When a 5-layer stack of MoS2 in AbA BcB CaC AbA CaC stacking (stacking listed bottom to top, anions in uppercase) is calculated with rev-vdW-DF2 (remark: not checked against measurements), the VBM relative to the vacuum level above is -5.514 eV and the conduction-band minimum (CBM) measured from the upper-surface vacuum level is -4.602 eV.
When a 5-layer stack of WS2 in AbA CaC AcA BaB AbA stacking (sites lettered from the bottom, anions in capitals) is calculated with rev-vdW-DF2 (remark: not checked against measurements), the VBM relative to the vacuum level above is -5.312 eV and the conduction-band minimum (CBM) measured from the upper-surface vacuum level is -4.258 eV.
When the AbA BcB CaC AbA BcB CaC AbA polytype of 7-layer WSe₂ (stacking listed bottom to top, anions in uppercase) is calculated with DFT-LDA (remark: not checked against measurements), the VBM relative to the vacuum level above is -5.162 eV and the conduction-band minimum (CBM) measured from the upper-surface vacuum level is -4.371 eV.
When a WSe₂/MoSe₂/WSe₂ sandwich structure in the AbA/BcB/CbC configuration (bottom/middle/top) (stacking sequence read from the bottom up, capital letters denote anions, lattice-matched by strain) is calculated with rev-vdW-DF2 (remark: not checked against measurements), the VBM relative to the vacuum level above is -5.209 eV and the conduction-band minimum (CBM) measured from the upper-surface vacuum level is -4.123 eV.